First-principles data

We ran r2SCAN+rVV10 on H2 adsorbed on hydroxylated monoclinic ZrO2(-111), with 4.5 bridging OH per nm², carrying the product of O-H* + Ru(tmm)(CO)3 → O-Ru(CO)3(tmm·H)* (1.33 nm² cell) and found that its shortest distance from the molecule's H to the surface's Zr is 2.58 angstrom and its net Bader charge of the adsorbed molecule is 0.00 e.